DFT results

r2SCAN+rVV10 gives a (10-1)-oriented surface of PbHgS [P21/m] a VBM depth below vacuum of 4.25 eV. r2SCAN meta-GGA predicts that Mg2PdAg [Fm-3m] has a shear modulus of 33 GPa and a Young's modulus of elasticity of 88 GPa. strained cells' stresses (r2SCAN) gives LiBiSe2 [R-3m] (temperature: 300, bands: hse06, carriers: holes, doping: 19) a longitudinal elastic modulus (AMSET input) of 72 GPa. DD-r2SCANH with spin-orbit coupling gives RbSnBi [C2221] a theoretical band gap E_g of 1.20 eV. r2SCAN meta-GGA predicts that Zr4SeS3 [P-6m2] has an E_f of -1.78 eV/atom. r2SCAN+rVV10 gives SrIn2AsP [P-3m1] a V/N of 27.1 Å³ per atom. r2SCAN meta-GGA gives BeSiSb2 [Pmma] an incompressibility of 64 GPa. r2SCAN, for the best-conducting or the mean polarisation predicts that Ba4LaO4 [I4/m] has a lowest plasmon resonance energy (max-conductivity or avg. polarization) of 2.53 eV. linear response in r2SCAN gives Mg2AgB3 [P-3m1] (spin-orbit: if heavy) a λ_e-ph of 0.49. DFT (PBEsol) predicts that ZrCd2 [I4/mmm] has a V/N of 20.4 Å³ per atom. G0W0@HSE06, with spin-orbit coupling where it matters, at 300 K predicts that Ba2BiAlO6 [Fm-3m] (start: HSE06, carriers: electrons) has a DOS mass of electrons m_de from G0W0 quasiparticle bands of 0.20 m₀. r2SCAN+rVV10 predicts that a (011)-oriented surface of YBeGe2 [Cmcm] has a work function Φ of 3.74 eV.